{"formula": "interstitially C-doped (2 3̄ 5)/(1̄ 0 1̄) asymmetric GB (104°) in the MnP-type phase of NiSi", "case": "147 sites prescreened with a machine-learned potential, this one at rank 2 from the most stable, 0.79 solute atoms per square nanometre", "xc": "r2SCAN + Landauer transport", "remark": "this method missed its lab check on pure metals' clean boundaries; may depend on the cell's size; may not be converged", "segregation-induced change in GB specific resistance [fΩ m²]": 0.54, "area-specific resistance [fΩ m²]": 2.47, "R̄ (incident from (2 3̄ 5) grain) [%]": 58.2, "R̄ (incident from (1̄ 0 1̄) grain) [%]": 61.3, "Landauer conductance per unit area [×10¹⁵ S/m²]": 0.2415}